Computed values

| formula | symmetry | system | functional | cell volume per atom [Å³ per atom] |
|---|---|---|---|---|
| BePb₃S₄ | P4̄3m, no. 215 | - | DFT (PBEsol) | 28.1 |
| NiTiPt | Imma, no. 74 | P = 4.5 GPa | DFT (PBEsol) | 13.6 |